C₁₅H₇BBr₄F₂N₂ (space group C2/c, #15)
functional: r2SCAN+rVV10
avg. Bader vol. (C): 10.3 Å^3
avg. Bader vol. (H): 6.4 Å^3
avg. Bader vol. (B): 1.2 Å^3
avg. Bader vol. (N): 12.4 Å^3
avg. Bader vol. (Br): 36.1 Å^3
avg. Bader vol. (F): 15.0 Å^3